We ran DFT (LDA) on Mg3Au2In2Ge2 (space group Cm) and found that its mean density of states in a window of roughly ±0.4 eV centred on EF is 0.310 states/eV per atom. We ran DFT-PBEsol on AuCuIn (space group I4mm) and found that its mean density of states in a window of roughly ±0.4 eV centred on EF is 0.306 states/eV per atom. We ran optB88-vdW on Ba2NiSbO6 (space group Fm-3m) and found that its mean density of states in a window of roughly ±0.4 eV centred on EF is 0.600 states/eV per atom. We ran SOGGA11 on Sr substituting for Ca in Ca2AgGa6Sn (space group C222) (1 in 6) and found that its mean density of states in a window of roughly ±0.4 eV centred on EF is 0.232 states/eV per atom. When Ba6PtNi (space group P-31c) is calculated with DFT-PBEsol, the mean density of states in a window of roughly ±0.4 eV centred on EF is 0.849 states/eV per atom, the modulus of rigidity (Hill average) is 9.09 GPa, the VRH Young's modulus is 22.73 GPa, the elastic modulus C11 is 25.95 GPa, the elastic modulus C12 is 8.59 GPa and the elastic modulus C13 is 9.01 GPa. We ran DFT-HSE06 on FeTlO3 (space group R-3) (remark: not the ground state) and found that its mean density of states in a window of roughly ±0.4 eV centred on EF is 0.245 states/eV per atom, its DOS spin polarization near EF is 30.54 % and its maximum spin magnetic moment on a single atom is 2.863 Bohr magnetons. When the point defect Hg_Au in Mg5AuZn2 (space group I4/mcm) (doped with 12.5% mercury) is calculated with DFT-r2SCAN, the mean density of states in a window of roughly ±0.4 eV centred on EF is 0.299 states/eV per atom. We ran HSE12 on Nb2RhAl3 (space group P63/mmc) and found that its mean density of states in a window of roughly ±0.4 eV centred on EF is 0.426 states/eV per atom. We ran DFT-r2SCAN on VGa2 (space group Fddd) and found that its mean density of states in a window of roughly ±0.4 eV centred on EF is 0.654 states/eV per atom. We ran DFT-r2SCAN on a neutral Ir-on-Sn antisite in Sr5IrSnN2 (space group P4/mmm) (36-atom cell) (remark: not the ground state; doubtful) and found that its mean density of states in a window of roughly ±0.4 eV centred on EF is 0.353 states/eV per atom and its total spin magnetic moment of the cell is 9.475 Bohr magnetons. When the neutral point defect Vac_Sb (4-fold site) in LaAgSb2 (space group P4/nmm) (32-site supercell) is calculated with DFT-PBEsol (remark: doubtful), the mean density of states in a window of roughly ±0.4 eV centred on EF is 0.266 states/eV per atom. When SrMg4Ge3 (space group P4/mmm) is calculated with TM (remark: doubtful: the cell isn't fully relaxed), the mean density of states in a window of roughly ±0.4 eV centred on EF is 0.197 states/eV per atom. When the point defect Al_In (next to 4 S) in ordered In3Se1.5S2.5 (space group R3m) (on 1 of 12 sublattice sites) is calculated with DFT-r2SCAN, the mean density of states in a window of roughly ±0.4 eV centred on EF is 0.215 states/eV per atom. When MnZnSnSe4 (space group Imma) is calculated with DFT-PBEsol, the mean density of states in a window of roughly ±0.4 eV centred on EF is 0.424 states/eV per atom, the DOS spin polarization near EF is 19.74 % and the maximum spin magnetic moment on a single atom is 3.450 Bohr magnetons. We ran DFT-PBEsol on the point defect Fe_Pt in L1₂-ordered Pt3Ag (on 1 of 24 sublattice sites) and found that its mean density of states in a window of roughly ±0.4 eV centred on EF is 0.864 states/eV per atom, its DOS spin polarization near EF is -1.66 %, its total spin magnetic moment of the cell is 3.893 Bohr magnetons and its maximum spin magnetic moment on a single atom is 3.188 Bohr magnetons. When Ga5AlN3As3 (space group P31m) is calculated with BEEF-vdW, the mean density of states in a window of roughly ±0.4 eV centred on EF is 0.160 states/eV per atom. When Pd9AgBi2 (space group P4/mmm) is calculated with DFT-r2SCAN, the mean density of states in a window of roughly ±0.4 eV centred on EF is 0.608 states/eV per atom. We ran r2SCAN+SOC on the point defect Cu_Au in AuAg2 (space group Fddd) (on 1 of 8 sublattice sites) and found that its mean density of states in a window of roughly ±0.4 eV centred on EF is 0.279 states/eV per atom. When Ba4Pd4Li3AgZn4 (space group R3m) is calculated with DFT-PBEsol, the mean density of states in a window of roughly ±0.4 eV centred on EF is 0.514 states/eV per atom and the ΔE_mix vs. R3m BaPdAgZn and R3m BaPdLiZn is -4.344 meV/atom. We ran DFT-PBEsol on the neutral point defect Zn_Ni (site 1 of 2) in TaNi6Zn (space group P-6m2) (24-site supercell) (remark: doubtful: the average over energy may be far from the value at the Fermi level itself, and can even change the other way) and found that its mean density of states in a window of roughly ±0.4 eV centred on EF is 0.593 states/eV per atom. When the point defect Hg_In in Ti2MnIn (space group P4/mmm) (on 1 of 8 sublattice sites) is calculated with DFT-PBEsol, the mean density of states in a window of roughly ±0.4 eV centred on EF is 0.622 states/eV per atom. We ran r2SCAN+SOC on In substituting for Ag in Ba3Au3Ag2 (space group P21/m) (1 in 8) and found that its mean density of states in a window of roughly ±0.4 eV centred on EF is 0.491 states/eV per atom. When NiAu4Ag (space group P4/mmm) is calculated with DFT-PBEsol, the mean density of states in a window of roughly ±0.4 eV centred on EF is 0.680 states/eV per atom. When the point defect Cd_Nb (3-fold site) in Nb4AlC3 MAX phase (doped with 12.5% cadmium) is calculated with WC, the mean density of states in a window of roughly ±0.4 eV centred on EF is 0.324 states/eV per atom. When the point defect W_Ge in Hf3Ge2 (space group P4/mbm) (on 1 of 12 sublattice sites) is calculated with r2SCAN+SOC, the mean density of states in a window of roughly ±0.4 eV centred on EF is 0.588 states/eV per atom. We ran DFT-r2SCAN on the point defect Pb_Ge (6-fold site) in EuCoGe3 (space group I4mm) (on 1 of 15 sublattice sites) and found that its mean density of states in a window of roughly ±0.4 eV centred on EF is 1.214 states/eV per atom, its DOS spin polarization near EF is 68.20 %, its total spin magnetic moment of the cell is 33.69 Bohr magnetons and its maximum spin magnetic moment on a single atom is 6.768 Bohr magnetons. We ran HSE03 on the point defect Sc_Hf in ordered HfTa0.5Nb0.5Ge (space group Immm) (on 1 of 10 sublattice sites) and found that its mean density of states in a window of roughly ±0.4 eV centred on EF is 0.435 states/eV per atom. We ran DFT-PBEsol on La substituting for Y (next to 6 Se) in Y4Se3S (space group Pm-3m) (1 in 16) (remark: doubtful: the average over energy may be far from the value at the Fermi level itself, and can even change the other way) and found that its mean density of states in a window of roughly ±0.4 eV centred on EF is 0.492 states/eV per atom. When the neutral point defect Vac_Ge in CaAu2GaGe (space group P4/nmm) (30-site supercell) is calculated with DFT-HSE06, the mean density of states in a window of roughly ±0.4 eV centred on EF is 0.358 states/eV per atom. When Ca3Hg2As3P (space group Cm) is calculated with DFT-PBEsol, the mean density of states in a window of roughly ±0.4 eV centred on EF is 0.134 states/eV per atom and the ΔE_mix vs. C2/m Ca3Hg2As4 and C2/m Ca3Hg2P4 is 8.299 meV/atom. We ran EV93 on PdCu4Sb (space group F-43m) and found that its mean density of states in a window of roughly ±0.4 eV centred on EF is 0.419 states/eV per atom. When the point defect In_Hf in Co2HfSi2 (space group I4/mmm) (on 1 of 5 sublattice sites) is calculated with vdW-DF-cx, the mean density of states in a window of roughly ±0.4 eV centred on EF is 0.570 states/eV per atom.